Computed values

Within MACE-MPA-0 (machine-learned potential), tetragonal InLaSrO4 (I4mm, #107) is found to have a lowest optical phonon at the zone centre (negative if imaginary) of -103.7 cm⁻¹.

Within SevenNet-l3i5 (machine-learned potential), tetragonal Bi2NiCoCe (P4/nmm, #129) is found to have a lowest optical phonon at the zone centre (negative if imaginary) of -38.42 cm⁻¹.

Within PET-OMAD-S (machine-learned potential), tetragonal Sr2CaPBi (P4/mmm, #123) is found to have a lowest optical phonon at the zone centre (negative if imaginary) of -35.02 cm⁻¹.

NbWCo3 (Cc) was studied in PET-OMat-S (machine-learned potential), where its lowest optical phonon at the zone centre (negative if imaginary) equals 70.74 cm⁻¹.

BiIn2FeO6 (R3) was studied in MACE-MPA-0 (machine-learned potential) (remark: not the ground state), where its lowest optical phonon at the zone centre (negative if imaginary) equals 102.2 cm⁻¹.

Within MACE-MPA-0 (machine-learned potential), MoAu3Te4 (P-43m) is found to have a lowest optical phonon at the zone centre (negative if imaginary) of 17.68 cm⁻¹.

Within DFT-PBEsol, tetragonal WTi2P2 (P4/mbm, #127) is found to have a lowest optical phonon at the zone centre (negative if imaginary) of 125.6 cm⁻¹.

hexagonal Zn5Cd (P-62m, #189) was studied in PET-OMat-S (machine-learned potential), where its lowest optical phonon at the zone centre (negative if imaginary) equals 81.31 cm⁻¹.

Within PET-OMAD-S (machine-learned potential), monoclinic BiYK2S4 (P2/m, #10) is found to have a lowest optical phonon at the zone centre (negative if imaginary) of 60.61 cm⁻¹.

monoclinic Al5Ni2Ti (P2/m, #10) was studied in EAM (force field), where its lowest optical phonon at the zone centre (negative if imaginary) equals 110.8 cm⁻¹.

rhombohedral TaBaP2 (R-3m, #166) was studied in PET-OMat-S (machine-learned potential), where its lowest optical phonon at the zone centre (negative if imaginary) equals 73.12 cm⁻¹.

Within PET-OMat-S (machine-learned potential), monoclinic Pb3Ru2La3 (C2/m, #12) is found to have a lowest optical phonon at the zone centre (negative if imaginary) of 40.97 cm⁻¹.